Calculated properties

Compound	Case	Method	Remark	Thermochemical threshold energy at 0 K [eV]
gas-phase dissociative electron attachment e⁻ + MeSO3H → CH2SO2OH + H⁻	parent molecule: methanesulfonic acid	ωB97M-V//ωB97X-D3(BJ)	not checked against measurements	3.69
gas-phase ion-pair formation e⁻ + HfCp(NH2)2 → Hf(NH2)2⁺ + Cp⁻ + e⁻	-	B2GP-PLYP-D3(BJ)//ωB97X-D3(BJ)	not checked against measurements	8.83
dissociative electron ionisation of an isolated SiBrI3 molecule into SiI3⁺, atomic bromine and 2 outgoing electrons	-	PBE0-D3(BJ)//ωB97X-D3(BJ)	not checked against measurements	10.80
dissociative electron attachment to gas-phase MoOCl3 yielding Cl⁻ and MoOCl2	-	r2SCAN-D4//ωB97X-D3(BJ)	not checked against measurements	0.00
gas-phase dissociative ionization e⁻ + ZrCl2(OMe)2 → ZrCl2(OMe) + OCH3⁺ (rearranged) + 2 e⁻	-	B2GP-PLYP-D3(BJ)//ωB97X-D3(BJ)	not checked against measurements	12.20
gas-phase dissociative ionization e⁻ + Mo(CO)4(PMe3) → Mo(CO)3(PMe3)⁺ + CO + 2 e⁻	-	PBE0-D3(BJ)//ωB97X-D3(BJ)	not checked against measurements	8.79
gas-phase dissociative ionization e⁻ + RhCp(CO)(PMe3) → Rh(CO)(PMe3) + Cp⁺ + 2 e⁻	-	PBE0-D3(BJ)//ωB97X-D3(BJ)	not checked against measurements	11.93
gas-phase ion-pair formation e⁻ + GeMe(SiH3) → Ge(SiH3)⁺ + CH3⁻ + e⁻	-	B2GP-PLYP-D3(BJ)//ωB97X-D3(BJ)	not checked against measurements	10.14
electron-impact ion-pair formation from gas-phase WOBr giving WBr⁺ and O⁻	-	r2SCAN-D4//ωB97X-D3(BJ)	not checked against measurements	14.00
gas-phase dissociative ionization e⁻ + SiCl2(OMe2) → SiCl(OMe2) + Cl⁺ + 2 e⁻	-	CCSD(T)//ωB97X-D3(BJ)	not checked against measurements	17.31
gas-phase dissociative ionization e⁻ + SiMe(OEt) → Si(OEt) + CH3⁺ + 2 e⁻	-	CCSD(T)//ωB97X-D3(BJ)	not checked against measurements	12.94
dissociative electron capture by gaseous InHF to give InF⁻ and atomic hydrogen	-	CCSD(T)//ωB97X-D3(BJ)	not checked against measurements	0.44
the gas-phase dissociative electron attachment e⁻ + SiCl2(NH2)2 → SiCl2(NH2) + NH2⁻	-	CCSD(T)//ωB97X-D3(BJ)	not checked against measurements	4.06
gas-phase reaction e + GeCl2I → GeClI + Cl⁺ + 2e	-	CCSD(T)//ωB97X-D3(BJ)	not checked against measurements	14.95
gas-phase ion-pair formation e⁻ + V(OiPr)2 → V(OiPr)⁺ + OiPr⁻ + e⁻	-	ωB97M-V//ωB97X-D3(BJ)	not checked against measurements	9.36
the gas-phase dissociative ionization e⁻ + MoCl3(NCMe) → MoCl2(NCMe)⁺ (rearranged) + Cl + 2 e⁻	NCMe: acetonitrile	PBE0-D3(BJ)//ωB97X-D3(BJ)	not checked against measurements	10.46
dissociative electron attachment to gas-phase WFCl5 yielding Cl⁻ and WFCl4	-	r2SCAN-D4//ωB97X-D3(BJ)	not checked against measurements	-1.00
gas-phase dissociative electron attachment e⁻ + ZnMe(nBu) → ZnMe⁻ + nBu	-	ωB97M-V//ωB97X-D3(BJ)	not checked against measurements	2.13
F⁻ formation from CHF=CF by gas-phase DEA with CHFC as the neutral co-product	parent molecule: 1,2-difluorovinyl radical	ωB97M-V//ωB97X-D3(BJ)	not checked against measurements	0.93
gas-phase reaction e + MoSCl3 → MoSCl2 + Cl⁺ + 2e	-	ωB97M-V//ωB97X-D3(BJ)	not checked against measurements	16.26
the gas-phase dissociative ionization e⁻ + MgMe → Mg + CH3⁺ + 2 e⁻	-	PBE0-D3(BJ)//ωB97X-D3(BJ)	not checked against measurements	11.11
dissociative electron capture by gaseous WOCl4(C2H4) to give WCl4(C2H4)⁻ and atomic oxygen	-	r2SCAN-D4//ωB97X-D3(BJ)	not checked against measurements	2.85
gas-phase ion-pair formation e⁻ + Al(C5Me5)Me2 → Al(C5Me5)Me⁺ + CH3⁻ + e⁻	-	B2GP-PLYP-D3(BJ)//ωB97X-D3(BJ)	not checked against measurements	7.82
fragmentation of an isolated BH2(NCO) molecule into BH2⁻ and NCO upon electron attachment	-	ωB97M-V//ωB97X-D3(BJ)	not checked against measurements; a ground state's spin is unsure	5.67
the gas-phase dissociative ionization e⁻ + B(OH)3 → B(OH)2 + OH⁺ + 2 e⁻	-	CCSD(T)//ωB97X-D3(BJ)	not checked against measurements	19.22
gas-phase dissociative ionization e⁻ + InCl2(dmae) → InCl2⁺ + dmae + 2 e⁻	dmae: 2-dimethylaminoethoxo	r2SCAN-D4//ωB97X-D3(BJ)	not checked against measurements	11.81
fragmentation of an isolated SiOCl(OH) molecule into SiOCl⁻ and OH upon electron attachment	-	CCSD(T)//ωB97X-D3(BJ)	not checked against measurements	2.11
gas-phase ion-pair formation e⁻ + ZrCl2(OMe) → ZrCl2⁻ + OCH3⁺ (rearranged) + e⁻	-	B2GP-PLYP-D3(BJ)//ωB97X-D3(BJ)	not checked against measurements	11.06
electron-impact ion-pair formation from gas-phase As(CF3)2 yielding rearranged As(CF3)⁺ and the CF3⁻ anion	-	B2GP-PLYP-D3(BJ)//ωB97X-D3(BJ)	not checked against measurements	9.33
electron-impact ion-pair formation from gas-phase NiCl(OH) giving Ni(OH)⁺ and Cl⁻	-	B2GP-PLYP-D3(BJ)//ωB97X-D3(BJ)	not checked against measurements	9.07
gas-phase dissociative ionization e⁻ + iPr-amd → (CH3)2CHNC(CH3)NC(CH3)2 + H⁺ + 2 e⁻	parent molecule: the neutral radical of the N,N'-diisopropylacetamidinato ligand	ωB97M-V//ωB97X-D3(BJ)	not checked against measurements	14.77
gas-phase ion-pair formation e⁻ + Al(OiPr)2 → Al(OiPr)⁺ + OiPr⁻ + e⁻	-	PBE0-D3(BJ)//ωB97X-D3(BJ)	not checked against measurements	9.58